HSE run on Ag2 Pt3 Ti1 (space group Cmmm, #65) finished: volume = 15.8 Å³ per atom
rev-vdW-DF2 run on zirconium nitride iodide (space group P4/nmm, #129) finished: calculated band gap = 1.72 eV
HSE run on Al2 Ca1 Te4 (space group P-42m, #111) finished: energy of formation = -0.84 eV per atom
r²SCAN run on Ba1 O6 Sn1 Ti1 Zr1 (space group P4mm, #99), -2.25% biaxial strain parallel to (001) finished: lattice constant a = 3.892 Å, lattice constant c = 9.235 Å, density = 5.830 g/cm³, mean distance to the nearest neighbour = 2.064 Å, shortest distance from Ti to its first shell of neighbours = 1.769 Å, longest distance from Ti to its first shell of neighbours = 2.263 Å
DD-r²SCANH run on bismuth selenobromide (space group P63mc, #186) finished: calculated band gap = 2.18 eV [expt.: BiSeBr (Pnma): optical gap = 1.54 eV (light polarised E perpendicular to c)]
r²SCAN+D3(BJ)-ATM run on C4H6N2O4 (space group P-1), at 2 GPa finished: mean electron mass = 4.42 electron masses
HSE06+D3(BJ) run on C4H5N3Se (space group P-1, #2) finished: calculated smallest direct gap = 4.694 eV
r²SCAN run on Au1 I4 Li3 (space group Amm2, #38) finished: mean electron mass = 0.26 electron masses
GGA-PBEsol run on K2TiPoO6 (space group Fm-3m) finished: bulk modulus = 143 GPa
r²SCAN run on Pd1 Sc2 Zn1 (space group Fm-3m, #225) finished: elastic constant C44 = 51.38 GPa, Poisson's ratio (Hill average) = 0.318, longitudinal speed of sound in a polycrystal = 5.124 km/s, transverse speed of sound in a polycrystal = 2.645 km/s, elastic Debye temperature = 335.0 K
GGA-PBEsol run on Mg4 S3 Te3 Zn2 (space group P3m1, #156), constrained to the Cd4Zn2S3Te3 lattice finished: calculated smallest direct gap = 1.253 eV
GGA-PBEsol run on Mn1 O2 Pb2 S1 Se1 Zn1 (space group P3m1, #156) (remark: doubtful: a reported test of magnetic order or of stability may not show what is said of it) finished: net moment = 0.62 μB per atom